DFT results

Crystal, Space group, measured, Functional, Compression modulus [GPa]
trigonal ordered Si0.5Ge0.5, P3m1, -, MACE-MPA-0 (machine-learned potential), 79
trigonal W2MoCrN4, P3m1, -, PET-OMat-S (machine-learned potential), 305
α-tungsten trioxide, P4/nmm, WO3 (P21/c): bulk modulus = 27 GPa, PET-OMAD-S (machine-learned potential), 173
rhombohedral Y3GaN4, R-3m, -, SevenNet-0 (machine-learned potential), 156